A gallium–arsenic divacancy (V_Ga–V_As) in cubic GaAs (charge 0, atom: As with 3 Ga at 2.41 to 2.44 Å, 2.2 Å from the defect) was studied in DFT (r2SCAN), where its ground-state partial charge on arsenic from Bader analysis equals -0.52 e and its change in As Bader charge relative to the perfect crystal equals 0.15 e.
Within DFT (r2SCAN), antisite arsenic on the gallium sublattice (As_Ga) in CuAu-I ordered In0.5Ga0.5As in P-4m2, No. 115 (In and Ga in alternate (001) planes (the real alloy is mostly random), charge +2, atom: As with 4 As at 2.49 Å, part of the defect) is found to have a ground-state partial charge on arsenic from Bader analysis of 0.10 e.
As_Al at the (111) intrinsic stacking fault in cubic AlAs in F-43m, No. 216 (defect charge of 0) was studied in DFT (r2SCAN), where its arsenic Bader net charge at the nearest site to the fault plane equals 0.25 e, its nearest-neighbour distance of As at the site closest to the fault plane equals 2.607 angstrom, its Bader charge of As far from the fault equals 0.25 e, its shortest bond length of As in the bulk-like region away from the fault equals 2.604 angstrom and its relaxation volume Ω_rel in the bulk-like region distant from the fault equals 9.2 Å³.
Within DFT (r2SCAN), an oxygen-for-nitrogen substitution next to an arsenic-for-nitrogen substitution (O_N–As_N) in wurtzite GaN (charge +1, atom: As with 4 Ga at 2.25 to 2.27 Å, part of the defect) is found to have a ground-state partial charge on arsenic from Bader analysis of -0.94 e.
An interstitial hydrogen atom next to a substitutional arsenic dopant (H_i–As_Ge) in diamond-cubic Ge (at the measured lattice, charge 0, atom: As with 4 Ge at 2.47 to 3.05 Å, part of the defect) was studied in DFT (r2SCAN), where its ground-state partial charge on arsenic from Bader analysis equals -0.37 e.